{"compound": "ScTa₂Ru₅B₂", "space_group": "Cmmm", "method": "DFT (r2SCAN)", "N(E_F) including spin-orbit coupling [per eV per atom]": 0.34, "binding energy per atom relative to free atoms (SOC included) [eV/atom]": 6.84}
{"compound": "Tl₄NpF₁₀", "space_group": "C2/m", "method": "DFT (r2SCAN)", "N(E_F) including spin-orbit coupling [per eV per atom]": 0.17}
{"compound": "Ag3BiBr2Cl6", "space_group": "C2/m", "method": "r²SCAN+rVV10", "N(E_F) including spin-orbit coupling [per eV per atom]": 0.33}
{"compound": "LaTe", "space_group": "P63/mmc", "method": "r²SCAN+rVV10", "N(E_F) including spin-orbit coupling [per eV per atom]": 0.24}
{"compound": "Sc₄NiPt₂", "space_group": "R3̄m", "method": "DFT (r2SCAN)", "N(E_F) including spin-orbit coupling [per eV per atom]": 0.54, "binding energy per atom relative to free atoms (SOC included) [eV/atom]": 5.37}
{"compound": "HfZn", "space_group": "Pm3̄m", "method": "DFT (r2SCAN)", "N(E_F) including spin-orbit coupling [per eV per atom]": 0.23, "binding energy per atom relative to free atoms (SOC included) [eV/atom]": 3.98}
{"compound": "Ag₉Zn₂Sn", "space_group": "P4/mmm", "method": "DFT (r2SCAN)", "N(E_F) including spin-orbit coupling [per eV per atom]": 0.23}
{"compound": "WMnB₂", "space_group": "Amm2", "method": "DFT (r2SCAN)", "N(E_F) including spin-orbit coupling [per eV per atom]": 0.20, "binding energy per atom relative to free atoms (SOC included) [eV/atom]": 6.23}
{"compound": "PuNi3-type ThFe₃", "method": "DFT (r2SCAN)", "N(E_F) including spin-orbit coupling [per eV per atom]": 0.91}
{"compound": "La3Y2Sn3", "space_group": "P63/mcm", "method": "DFT (r2SCAN)", "N(E_F) including spin-orbit coupling [per eV per atom]": 0.53}
{"compound": "Lu₂Pt", "space_group": "Pnma", "method": "DFT (r2SCAN)", "N(E_F) including spin-orbit coupling [per eV per atom]": 0.82, "binding energy per atom relative to free atoms (SOC included) [eV/atom]": 5.55}
{"compound": "CaPt₃Al₂", "space_group": "P6/mmm", "method": "DFT (r2SCAN)", "N(E_F) including spin-orbit coupling [per eV per atom]": 0.20, "binding energy per atom relative to free atoms (SOC included) [eV/atom]": 5.21}